At the DFT (PBEsol) level, the neutral phosphorus vacancy (V_P) (6-fold site) in hexagonal CaP4Ru6 [P-6m2] (33-atom supercell, elemental reference states) shows a formation energy of 4.87 eV.
According to SevenNet-0 (machine-learned potential), the neutral lanthanum vacancy (V_La) (next to 1 As, 2 S and 3 Te) in rhombohedral AsLa8S3Te4 [R-3m] (32-atom supercell, elemental reference states) has a formation energy of 1.78 eV.
According to PET-OMat-S (machine-learned potential), a neutral gallium self-interstitial (Ga_i) in triclinic Ga2La8Si [P-1] (33-atom supercell, elemental reference states) has a formation energy of -0.94 eV.
At the DFT (r2SCAN) level, the neutral germanium vacancy (V_Ge) in monoclinic ordered Sn0.5Ge0.5Se0.5Te0.5 [Pm] (32-atom supercell, elemental reference states) (remark: doubtful: it includes the strain energy of another functional's geometry) shows a formation energy of 0.16 eV.
At the DFT (LDA) level, a neutral S-on-Te antisite (site 1 of 3) in CdZn3STe3 [Pm] (32-atom cell, from the pure elements) (remark: doubtful: it includes the strain energy of another functional's geometry) shows a formation energy of -0.61 eV.
According to rev-vdW-DF2, the neutral tin vacancy (V_Sn) (site 1 of 5) in monoclinic ordered Sn0.4375Ge0.125Si0.4375 [P2] (32-atom supercell, elemental reference states) (remark: doubtful: it includes the strain energy of another functional's geometry) has a formation energy of 1.47 eV.
At the DFT (PBEsol) level, the neutral molybdenum vacancy (V_Mo) (site 1 of 2) in tetragonal Cr3Mo2N4Ta3 [P4mm] (48-atom supercell, elemental reference states) shows a formation energy of 3.60 eV.
According to DFT (PBEsol), the neutral sulfur vacancy (V_S) (next to 3 Mg and 3 Sr) in trigonal MgS3Sr2 [P-3m1] (24-atom supercell, elemental reference states) has a formation energy of 4.52 eV.
At the SevenNet-l3i5 (machine-learned potential) level, the neutral copper vacancy (V_Cu) in tetragonal CuH2K [I-42d] (32-atom supercell, elemental reference states) shows a formation energy of -0.26 eV.
According to PET-OMAD-S (machine-learned potential), the neutral carbon vacancy (Vac_C) (next to 3 Nb and 3 V) in trigonal C2N3Nb4V [P3m1] (40-atom supercell, elemental reference states) has a formation energy of 1.67 eV.
According to BLYP, a neutral tantalum self-interstitial (Ta_i) in cubic BRu3Ta [Pm-3m] (40-atom supercell, elemental reference states) (remark: doubtful: it includes the strain energy of another functional's geometry) has a formation energy of 6.36 eV.
According to TM, neutral ruthenium on the iridium site (Ru_Ir) (14-fold site) in tetragonal Al4Ir2NiRu [P4mm] (32-atom supercell, elemental reference states) (remark: doubtful: it includes the strain energy of another functional's geometry) has a formation energy of 0.16 eV.